Simulation summary

According to r2SCAN ΔSCF on r2SCAN+rVV10 geometries, a surface Hf atom (bonded to 4 O, and to 2 Cl of the adsorbate; 0.8 Å below the adsorbate-free surface's top heavy atom) beside intact adsorbed BCl3 on clean m-HfO2(001) (coverage = 0.95/nm2) (remark: its lab check passed, but had no case like this; the surface is metastable, as it has a lower form; its calibration, in a metal, may not carry over; at best metastable, as a reacted form is lower; a bond of the surface opens; less sure for a transition metal in a compound) has a core-level Hf 4f7/2 binding energy (from the vacuum level of the adsorbate-free surface, calibrated to one measured line) of 22.43 eV.